We ran r²SCAN+rVV10 on C10H18Cl3EuN2O5 [P-1] and found that its volume per atom is 10.6 Å³ per atom.